First-principles data

According to BEEF-vdW on rev-vdW-DF2 geometries, an ordered monolayer of the amine C6H7N (R-NH2 → RNH2*, R = phenyl) on pristine (001) facet of monoclinic-phase ZrO$_2$ (2.48 molecules per nm², 2 per cell) (remark: not checked against measurements; the surface may rebuild to a lower form; includes a rearrangement of the surface) has an energy change per molecule on reaction of the gas with the uncoated surface (negative if energy is released) of -1.18 eV. According to rev-vdW-DF2, an ordered monolayer of the carboxylic acid C7HF5O2 (R-COOH → RCOO* + ½ H2, R = pentafluorophenyl) on bare Pt(111) substrate (4.28 molecules per nm², 2 per cell) (remark: not checked against measurements) has an energy change per molecule on reaction of the gas with the uncoated surface (negative if energy is released) of -0.77 eV, a ΔE$_{rxn}$ per unit area (vs uncoated surface + gas, negative if exothermic) of -3.3 eV/nm² and a φ (uncoated substrate) of 5.99 eV.